According to B2GP-PLYP-D3(BJ)//ωB97X-D3(BJ), the gas-phase dissociative electron attachment e⁻ + Fe(CO)2(NO) → Fe(CO)(NO)⁻ + CO (remark: not checked against measurements) has a thermodynamic threshold energy at 0 K of -0.14 eV.